Compound; Space group; System; Theory; Remark; Result
Ca1 Ni1 P2 Zn1; I-4m2; neutral H_{i} defect, 25-atom supercell; DFT (r2SCAN); -; density of states within about 0.4 eV of the Fermi level 0.407 states/eV per atom
C1 Mo1 N1 Nb1; P3m1; P_{C} defect, 1 out of 9; DFT (PBEsol); -; density of states within about 0.4 eV of the Fermi level 0.315 states/eV per atom
pyrite-type PdAs2; -; -; DFT (PBE); -; density of states within about 0.4 eV of the Fermi level 0.268 states/eV per atom
CsCl-type RuSi; Pm-3m; neutral Va_{Ru} defect, 32-atom supercell; WC; -; density of states within about 0.4 eV of the Fermi level 0.213 states/eV per atom
Co3 Ge2 Si1 Ti3; P3; neutral Va_{Ge} defect (next to 3 Co and 6 Ti), 27-atom supercell; DFT (PBE); -; density of states within about 0.4 eV of the Fermi level 0.713 states/eV per atom
Ag3 Au1 Cu1 Ni3 Sn4; P2/m; -; DFT (PBE); -; density of states within about 0.4 eV of the Fermi level 0.402 states/eV per atom
C2 Ge1 Si4 Sn1; Pm; -; GFN1-xTB (tight binding); doubtful: it relaxed to a cell whose proportions differ from the given one's by over 8%; "density of states within about 0.4 eV of the Fermi level 0.283 states/eV per atom; highest zone-centre vibration of the computed cell 712.1 cm⁻¹; energy of mixing from Si4Ge3Sn and Si4C3Sn in the Pm structure 37.71 meV/atom"
Pt1 S1 Se1; C2/m; -; GFN1-xTB (tight binding); -; density of states within about 0.4 eV of the Fermi level 0.259 states/eV per atom
C2 Ta1 Zr1; R-3m; neutral Va_{Ta} defect, 28-atom supercell; DFT (PBEsol); -; density of states within about 0.4 eV of the Fermi level 0.263 states/eV per atom
Hf2TiVN4; Cmmm; Zr substituting for Hf, 25% Zr; vdW-DF-cx; -; "density of states within about 0.4 eV of the Fermi level 0.433 states/eV per atom; spin polarisation near the Fermi level 4.35 %; net spin moment of the cell 1.821 μB; largest spin moment on one atom 1.183 μB"
Ge2 Ir1 Ni1 Pd2; P-4m2; -; DFT (PBE); -; density of states within about 0.4 eV of the Fermi level 0.398 states/eV per atom
Ge2 Ti1 V1; Pmm2; -; TPSS; -; density of states within about 0.4 eV of the Fermi level 0.686 states/eV per atom
Pt1 S1 Se3 Sn1; P3m1; neutral S_{i} defect, 24-atom supercell; DFT (r2SCAN); -; density of states within about 0.4 eV of the Fermi level 0.118 states/eV per atom
ordered Ta0.5Nb0.5C; R-3m; neutral Va_{Ta} defect, 28-atom supercell; SCAN; -; density of states within about 0.4 eV of the Fermi level 0.271 states/eV per atom
Cr1 N3 Ti1 Zr1; P3m1; -; AM05; -; "density of states within about 0.4 eV of the Fermi level 0.414 states/eV per atom; spin polarisation near the Fermi level 5.18 %; largest spin moment on one atom 2.113 μB"
Pd1 Se2; Pbca; As_{Se} defect, 1 out of 16; DFT (r2SCAN); -; density of states within about 0.4 eV of the Fermi level 0.523 states/eV per atom